Calculated properties

According to r2SCAN meta-GGA, interstitial H in amorphous Ga-Sn-Zn oxide (Ga:Sn:Zn = 1:2:4) (charge +1, as a hydroxyl whose O is bonded to Sn at 2.01 Å, Zn at 2.05 Å, with the next O 2.12 Å from H) (remark: a learned potential made the glass; this method's wavenumbers just missed their lab check) has a harmonic O-H stretching frequency of 3665 cm⁻¹, an interatomic distance of the O–H bond of 0.970 angstrom and a Bader charge of H of 0.60 e.
At the r2SCAN meta-GGA level, interstitial H in amorphous Sn-Zn oxide (Sn:Zn = 2:1) (charge -1, as a hydroxyl whose O is bonded to Zn at 2.14 Å, Sn at 2.15 Å, Sn at 2.40 Å, with the next O 1.84 Å from H) (remark: a learned potential made the glass; this method's wavenumbers just missed their lab check) shows a harmonic O-H stretching frequency of 3300 cm⁻¹, an interatomic distance of the O–H bond of 0.989 angstrom and a Bader charge of H of 0.62 e.